Within r2SCAN, Ni₃S₂Th₂ (P2₁/m) is found to have an enthalpy of formation of -1.20 eV atom⁻¹. iron(III) niobate (I4₁md) was studied in r²SCAN+rVV10, where its enthalpy of formation equals -2.41 eV atom⁻¹. Within r2SCAN, BaNiO₄Pr (Amm2) is found to have an enthalpy of formation of -2.54 eV atom⁻¹. Within r²SCAN+U, ordered Cs₀.₅Rb₀.₅CrF₃ (I422) is found to have an enthalpy of formation of -2.87 eV atom⁻¹. Co6Ni (R-3) was studied in r2SCAN, where its enthalpy of formation equals 0.01 eV atom⁻¹. Within r2SCAN, Be₃CoTa₂ (P6₃/mmc) is found to have an enthalpy of formation of -0.23 eV atom⁻¹. Within r2SCAN, BaCo2Ga6Al3 (P6/mmm) is found to have an enthalpy of formation of -0.39 eV atom⁻¹. Within r²SCANh, La₂N₂Te₃Y₂ (C2/m) is found to have an enthalpy of formation of -1.92 eV atom⁻¹. H₅Ti₄ (R-3m) was studied in r2SCAN, where its enthalpy of formation equals -0.43 eV atom⁻¹. Co₃F₁₅Sc₂ (P2/m) was studied in r²SCAN+U, where its enthalpy of formation equals -2.96 eV atom⁻¹. BrClPt (Cm) was studied in r²SCAN+rVV10, where its enthalpy of formation equals -0.38 eV atom⁻¹. cesium tetrabromopalladate(II) (I4/mmm) (NSP calculation) was studied in r²SCAN+rVV10, where its enthalpy of formation equals -1.36 eV atom⁻¹. EuKMn₂O₆ (P4/mmm) was studied in r2SCAN, where its enthalpy of formation equals -2.29 eV atom⁻¹. ITaTe₄ (P-1) was studied in r²SCAN+rVV10, where its enthalpy of formation equals -0.32 eV atom⁻¹. Within r2SCAN, B₂Ni₂Y (C2/c) (NSP calculation) is found to have an enthalpy of formation of -0.59 eV atom⁻¹. BCa₂N₂ (C2/m) was studied in r2SCAN, where its enthalpy of formation equals -1.19 eV atom⁻¹. CeRh (Pm-3m) was studied in PBE, where its enthalpy of formation equals -0.63 eV atom⁻¹. Br₉P₂Rb₃ (P-3m1) was studied in r²SCAN+rVV10, where its enthalpy of formation equals -1.09 eV atom⁻¹. Within PBE+U, Br₄Fe₂O (C2/m) is found to have an enthalpy of formation of -0.76 eV atom⁻¹. Within PBE, PTeU (I4/mmm) is found to have an enthalpy of formation of -0.76 eV atom⁻¹. Within r2SCAN, As₂CaSr₂ (Cmc2₁) is found to have an enthalpy of formation of -1.35 eV atom⁻¹. Within HSE06, Au₂NbRbTe₄ (P2) is found to have an enthalpy of formation of -0.56 eV atom⁻¹. Hf₄N₄O₅Y₂ (C2/m) was studied in r²SCAN+rVV10, where its enthalpy of formation equals -2.92 eV atom⁻¹. Within r2SCAN, Ac4O5Te (I-4) is found to have an enthalpy of formation of -3.36 eV atom⁻¹.